Crystal, Case, Method, Remark, net charge of the adsorbed species by Bader analysis [e], "Work function change upon adsorption, ΔΦ [eV]", Highest harmonic wavenumber of the adsorbate [cm-1]
C2H5 adsorbed on the Ru(0001) surface precovered with 9.8 × 10^14 O atoms/cm², 1.02 nm² cell, rev-vdW-DF2, "the layer rearranges into a higher form than its reference, and a lower one may exist", -0.07, -0.56, 3040
Mo(N(CH3)2)3 on Mo(321) with 13.2 O atoms per nm² preadsorbed, 1.67 nm² cell, rev-vdW-DF2, the layer has a lower arrangement that the search missed, 0.97, -2.00, 3083